Simulation summary

Calculations on orthorhombic YScInN₃ in Pmmm, orthorhombic with WC (remark: doubtful: it includes the strain energy of another functional's geometry) yield an energy of mixing ΔE_mix (reference states: Sc₂InN₃ and Y₂InN₃, both in space group Pmmm) of 21.77 meV per atom.